| Compound | Case | Method | Remark | Core-level Ga 2p binding-energy shift (relative to its element's mean in the defect-free film) [eV] |
|---|---|---|---|---|
| am-InGaZnO4 | Ga atom (neighbours O at 1.88, 1.92, 2.00 and 2.14 Å; H at 1.60 Å; nearest metal Ga at 3.06 Å; 1.6 Å from the defect) at interstitial H (charge -1; as H on metal; nearest metals Ga at 1.6 Å, Ga at 2.6 Å, In at 2.7 Å, Zn at 2.9 Å and Ga at 3.0 Å) | LAK ΔSCF on r2SCAN geometries | not checked against measurements; a learned potential made the glass; usually not the lowest form at this charge; without the cell's charged background, about 0.2 eV higher per unit of positive charge | -0.49 |